Simulation summary

Within transition-state theory with Eckart tunneling on r²SCAN-D4//ωB97X-D3(BJ), the gas-phase protolysis Al(CH3)2(NH2) + NH3 → Al(CH3)(NH2)2 + CH4 (remark: the same calculation in ωB97M-V missed its lab check on rates) is found to have a common logarithm of the high-pressure limiting rate coefficient in cm³ molecule⁻¹ s⁻¹ at 100 °C of -15.6, a common logarithm of the high-pressure limiting rate coefficient in cm³ molecule⁻¹ s⁻¹ at 200 °C of -15.0, a common logarithm of the high-pressure limiting rate coefficient in cm³ molecule⁻¹ s⁻¹ at 300 °C of -14.6 and a common logarithm of the high-pressure limiting rate coefficient in cm³ molecule⁻¹ s⁻¹ at 400 °C of -14.2.
Within transition-state theory with Eckart tunneling on ωB97M-V//ωB97X-D3(BJ), the MoBr3 + SiBrCl3 abstraction channel of the gas-phase MoBr4 + SiCl3 reaction (remark: not checked against measurements; overstated, as the saddle lies below the reactants) is found to have a common logarithm of the high-pressure limiting rate coefficient in cm³ molecule⁻¹ s⁻¹ at 100 °C of -11.3, a common logarithm of the high-pressure limiting rate coefficient in cm³ molecule⁻¹ s⁻¹ at 200 °C of -12.2, a common logarithm of the high-pressure limiting rate coefficient in cm³ molecule⁻¹ s⁻¹ at 300 °C of -12.8 and a common logarithm of the high-pressure limiting rate coefficient in cm³ molecule⁻¹ s⁻¹ at 400 °C of -13.2.
TiCl2F2 + HF → TiClF3 + HCl (gas-phase protonolysis) was studied in transition-state theory with Eckart tunneling on ωB97M-V//ωB97X-D3(BJ) (remark: this method missed its lab check on rates), where its common logarithm of the high-pressure limiting rate coefficient in cm³ molecule⁻¹ s⁻¹ at 100 °C equals -16.7, its common logarithm of the high-pressure limiting rate coefficient in cm³ molecule⁻¹ s⁻¹ at 200 °C equals -15.9, its common logarithm of the high-pressure limiting rate coefficient in cm³ molecule⁻¹ s⁻¹ at 300 °C equals -15.4 and its common logarithm of the high-pressure limiting rate coefficient in cm³ molecule⁻¹ s⁻¹ at 400 °C equals -15.0.
the gas-phase addition MoO2(acac)2 + HCHO → Mo(HCOO)(acac)2(OH) (acac: acetylacetonate) was studied in transition-state theory with Eckart tunneling on PW6B95-D3(BJ)//ωB97X-D3(BJ) (remark: not checked against measurements; needs a change of spin, so may be far slower; may be far slower at low pressure; a path in another spin may be far faster), where its common logarithm of the limiting high-pressure second-order rate constant in cm³/(molecule·s) at 100 °C via the triplet pathway equals -44.4, its common logarithm of the limiting high-pressure second-order rate constant in cm³/(molecule·s) at 200 °C via the triplet pathway equals -37.9, its common logarithm of the limiting high-pressure second-order rate constant in cm³/(molecule·s) at 300 °C via the triplet pathway equals -33.7 and its common logarithm of the limiting high-pressure second-order rate constant in cm³/(molecule·s) at 400 °C via the triplet pathway equals -30.6.